First-principles data

| Crystal | Case | Functional | Remark | Quadrupole coupling C_Q of ¹⁷O [MHz] |
|---|---|---|---|---|
| amorphous InGaZnO4 generated with a cooling rate of 270 K/ps | O atom (bonded to 1 In, 1 Ga and 1 Zn; 3.60 Å from the defect) at an O vacancy (charge 0; the missing O was bonded to 2 In and 1 Zn; nearest metals Zn at 1.7 Å, In at 1.8 Å, In at 2.3 Å, Ga at 3.2 Å and Ga at 3.2 Å) | LAK on r²SCAN geometries | such values missed their lab check; a learned potential made the glass | 4.76 |